Calculated properties

DFT-HSE06 gives a C vacancy near the SiO2/4H-SiC interface on the polar faces (model 3) (in 4H-SiC, 1.2 Å from Si-face SiO2/4H-SiC(0001) interface 1, site coordinated by 4 Si) (remark: one site in one model; a metastable level; the defect moves or rebonds away from this site; this method missed its lab check; includes rebonding) a vertical level above valence band of 4H-SiC (charge +1 to 0) of 2.51 eV, a relaxation energy after the vertical transition (charge +1 to 0) of 1.31 eV, a vertical level above valence band of 4H-SiC (charge 0 to +1) of 0.16 eV, a relaxation energy after the vertical transition (charge 0 to +1) of 1.04 eV and a mass-weighted displacement ΔQ between the charge states (+1/0) of 9.7 amu^½ Å.